DFT results

Calculations on a pair of neutral In and Sn atoms in vacuum (lowest-energy state found, classical scattering from the repulsive branch, as a function of c.m. collision energy) with scalar-relativistic r²SCAN (remark: not checked against measurements) yield a diffusion cross section at 100 eV of 5.44 Å², a diffusion cross section at 300 eV of 3.58 Å², a diffusion cross section at 1000 eV of 2.02 Å² and a diffusion cross section at 3000 eV of 1.10 Å².

With vdW-DF2, we obtain for CF₂ on a distorted clean cubic TaN(100) surface (non-dissociative adsorption, θ = 0.65 nm⁻²) (remark: the same calculation in r2SCAN+rVV10 missed its lab check; the thin slab distorts; the surface is metastable, as it has a lower form; at best metastable, as a reacted form is lower in r2SCAN+rVV10) an energy of adsorption, negative when adsorption is favorable of -2.22 eV.